Computed values

When an O atom (bonded to 4 Zn; to 1 In and 3 Zn without the defect; 3.57 Å from the defect) at an O vacancy holding two H (charge +2; as one H on metal and a hydroxyl; the missing O was bonded to 1 In and 3 Zn; nearest metals Zn at 1.9 Å, Zn at 1.9 Å, In at 2.4 Å, Zn at 2.5 Å and Zn at 3.0 Å) in a-InZnO (In:Zn = 1:3) is calculated with r2SCAN (remark: such values missed their lab check; a learned potential made the glass; the sign means little, as η is near 1), the oxygen-17 quadrupolar coupling C_Q is 1.58 MHz and the η$_{Q}$ is 1.
We ran LAK on r2SCAN geometries on an O atom (bonded to 2 Ga and 1 Zn; 3.05 Å from the defect) at interstitial H (charge -1; as H on metal; nearest metals Zn at 1.7 Å, Zn at 1.7 Å, Ga at 2.8 Å, Ga at 3.0 Å and Ga at 3.4 Å) in amorphous multicomponent oxide with In, Ga and Zn cations in a mole ratio of 1:3:2 (remark: such values missed their lab check; a learned potential made the glass; usually not the lowest form at this charge) and found that its oxygen-17 quadrupolar coupling C_Q is -4.73 MHz.
We ran r2SCAN on an O atom (bonded to 2 In and 1 Zn; 3.90 Å from the defect) at an O vacancy (charge +2; the missing O was bonded to 1 In, 2 Ga and 1 Zn; nearest metals Zn at 2.0 Å, In at 2.1 Å, Ga at 2.2 Å, Ga at 2.3 Å and In at 3.7 Å) in amorphous In-Ga-Zn oxide (In:Ga:Zn = 3:1:2) (remark: such values missed their lab check; a learned potential made the glass; includes a lasting rearrangement of the glass) and found that its oxygen-17 quadrupolar coupling C_Q is 4.28 MHz and its η$_{Q}$ is 0.16.
When an O atom (bonded to 1 In and 2 Ga; 3.78 Å from the defect) at interstitial H (charge -1; as a hydroxyl; nearest metals In at 2.5 Å, In at 2.7 Å, Zn at 2.7 Å, In at 2.7 Å and In at 2.9 Å) in reduced-density amorphous InGaZnO$_{4}$ (ρ = 5.53 g cm⁻³) is calculated with LAK on r2SCAN geometries (remark: such values missed their lab check; a learned potential made the glass; metals trap two of the electrons, and in HSE06 such forms are almost never as stable as charge +1; includes a lasting rearrangement of the glass), the oxygen-17 quadrupolar coupling C_Q is 5.00 MHz.
When an O atom (bonded to 4 In; to 3 In without the defect; 3.92 Å from the defect) at an O vacancy holding one H (charge +1; as H on metal; the missing O was bonded to 4 In; nearest metals In at 1.8 Å, In at 2.6 Å, In at 2.6 Å, In at 3.6 Å and In at 3.6 Å) in am-In$_{2}$O$_{3}$ is calculated with r2SCAN (remark: such values missed their lab check; a learned potential made the glass; includes a lasting rearrangement of the glass), the oxygen-17 quadrupolar coupling C_Q is 1.83 MHz and the η$_{Q}$ is 0.38.
We ran r2SCAN on an O atom (bonded to 1 Ga and 3 Zn; 3.05 Å from the defect) at interstitial H (charge -1; as H on metal; nearest metals Ga at 1.6 Å, Zn at 2.0 Å, Zn at 2.1 Å, Zn at 3.2 Å and Zn at 3.3 Å) in amorphous multicomponent oxide with In, Ga and Zn cations in a mole ratio of 1:3:6 (remark: such values missed their lab check; a learned potential made the glass; usually not the lowest form at this charge) and found that its oxygen-17 quadrupolar coupling C_Q is 2.54 MHz and its η$_{Q}$ is 0.85.
We ran HSE06 on r2SCAN geometries on an O atom (bonded to 2 Ga and 1 Zn; 2.13 Å from the defect) at interstitial H (charge +1; as a hydroxyl; nearest metals Ga at 2.3 Å, Zn at 2.5 Å, Ga at 2.5 Å, Ga at 2.5 Å and Zn at 2.8 Å) in amorphous multicomponent oxide with In, Ga and Zn cations in a mole ratio of 1:4:1 (remark: such values missed their lab check; a learned potential made the glass) and found that its oxygen-17 quadrupolar coupling C_Q is 4.83 MHz.
We ran LAK on r2SCAN geometries on an O atom (bonded to 1 In and 2 Ga; 2.57 Å from the defect) at interstitial H (charge -1; as a hydroxyl; nearest metals Ga at 2.5 Å, Ga at 2.7 Å, In at 2.8 Å, In at 3.0 Å and Ga at 3.2 Å) in amorphous multicomponent oxide with In, Ga and Zn cations in a mole ratio of 2:3:1 (remark: such values missed their lab check; a learned potential made the glass; it may ionize in a larger cell; metals trap two of the electrons, and in HSE06 such forms are almost never as stable as charge +1; the sign means little, as η is near 1) and found that its oxygen-17 quadrupolar coupling C_Q is 4.85 MHz.
We ran HSE06 on r2SCAN geometries on an O atom (bonded to 1 In, 2 Ga and 1 Zn; to 2 Ga and 1 Zn without the defect; 3.04 Å from the defect) at an O vacancy (charge 0; the missing O was bonded to 2 In and 2 Zn; nearest metals Zn at 1.7 Å, In at 2.2 Å, In at 2.6 Å, Zn at 3.0 Å and Ga at 3.1 Å) in amorphous In-Ga-Zn oxide (In:Ga:Zn = 1:1:2) (remark: such values missed their lab check; a learned potential made the glass) and found that its oxygen-17 quadrupolar coupling C_Q is 3.66 MHz.
We ran LAK on r2SCAN geometries on an O atom (bonded to 3 Ga; 3.87 Å from the defect) at an O vacancy holding two H (charge +2; as one H on metal and a hydroxyl; the missing O was bonded to 1 Ga and 3 Zn; nearest metals Zn at 1.8 Å, Zn at 1.9 Å, Zn at 2.1 Å, Ga at 2.4 Å and In at 3.4 Å) in amorphous In-Ga-Zn oxide (In:Ga:Zn = 1:2:1) (remark: such values missed their lab check; a learned potential made the glass) and found that its oxygen-17 quadrupolar coupling C_Q is 5.93 MHz.
When an O atom (neighbours In at 2.08 Å (which has 5 O), In at 2.09 Å (5 O), In at 2.14 Å (6 O); 2.43 Å from the defect) at an O vacancy holding one H (charge +1; as H on metal; the missing O was bonded to 3 In and 1 Ga; nearest metals Ga at 1.9 Å, In at 2.2 Å, In at 2.5 Å, In at 2.8 Å and In at 3.2 Å) in a-InGaO (In:Ga = 1:1) is calculated with r2SCAN (remark: such values missed their lab check; a learned potential made the glass), the oxygen-17 quadrupolar coupling C_Q is 4.92 MHz and the η$_{Q}$ is 0.55.
When an O atom (bonded to 3 In and 1 Ga; 2.61 Å from the defect) at an O vacancy holding one H (charge +1; as H on metal; the missing O was bonded to 2 In, 1 Ga and 1 Zn; nearest metals In at 2.1 Å, Zn at 2.2 Å, In at 2.2 Å, Ga at 2.5 Å and Zn at 3.0 Å) in amorphous multicomponent oxide with In, Ga and Zn cations in a mole ratio of 2:1:1 is calculated with HSE06 on r2SCAN geometries (remark: such values missed their lab check; a learned potential made the glass; the sign means little, as η is near 1), the oxygen-17 quadrupolar coupling C_Q is -1.12 MHz.
When an O atom (bonded to 1 In, 1 Ga and 1 Zn at 1.82 to 2.12 Å) in amorphous multicomponent oxide with In, Ga and Zn cations in a mole ratio of 5:1:6 (sample 4, generated by quenching, no defect introduced) is calculated with HSE06 on r2SCAN geometries (remark: such values missed their lab check; a learned potential made the glass), the oxygen-17 quadrupolar coupling C_Q is 5.17 MHz.
We ran HSE06 on r2SCAN geometries on an O atom (bonded to 4 In at 2.13 to 2.31 Å) in a-InGaO (In:Ga = 3:1) (sample 3, generated by quenching, no defect introduced) (remark: such values missed their lab check; a learned potential made the glass) and found that its oxygen-17 quadrupolar coupling C_Q is 2.91 MHz.
When an O atom (bonded to 3 In and 1 Zn; 3.49 Å from the defect) at an O vacancy (charge +2; the missing O was bonded to 2 In and 1 Zn; nearest metals Zn at 2.2 Å, In at 2.3 Å, In at 2.7 Å, Zn at 3.2 Å and In at 3.3 Å) in amorphous multicomponent oxide with In, Ga and Zn cations in a mole ratio of 5:1:3 is calculated with HSE06 on r2SCAN geometries (remark: such values missed their lab check; a learned potential made the glass), the oxygen-17 quadrupolar coupling C_Q is -1.25 MHz.
We ran HSE06 on r2SCAN geometries on an O atom (bonded to 1 In and 3 Zn; 2.91 Å from the defect) at interstitial H (charge -1; as H on metal; nearest metals Ga at 1.7 Å, Zn at 2.0 Å, Zn at 2.4 Å, Zn at 2.8 Å and Zn at 3.2 Å) in amorphous multicomponent oxide with In, Ga and Zn cations in a mole ratio of 2:1:3 (remark: such values missed their lab check; a learned potential made the glass; usually not the lowest form at this charge; the sign means little, as η is near 1) and found that its oxygen-17 quadrupolar coupling C_Q is -2.66 MHz.